Calculated properties

With HSE06 on r2SCAN geometries, we obtain for a Ga atom (bonded to 4 O; 3.25 Å from the defect) at interstitial H (charge -1; as H on metal; nearest metals Ga at 1.5 Å, Ga at 2.2 Å, Ga at 2.6 Å, Ga at 3.2 Å and Ga at 3.3 Å) in amorphous In-Ga oxide (In:Ga = 1:5) (remark: such values missed their lab check; a learned potential made the glass; usually not the lowest form at this charge) a quadrupole coupling C_Q of ⁷¹Ga of 22.8 MHz. With r2SCAN on HSE06 geometries, we obtain for a Li interstitial defect next to a La-on-Hf substitution in monoclinic hafnium dioxide (charge +2, spin 1, about C1 symmetry, nucleus: O with 1 Li at 2.03 Å, 2 Hf at 2.08 to 2.30 Å, 1 O at 2.22 Å and 1 La at 2.38 Å, with the most spin) a quadrupole coupling eQVzz/h of ¹⁷O of -7.94 MHz and a net spin on the atom (in its Voronoi cell) of 0.495 electrons.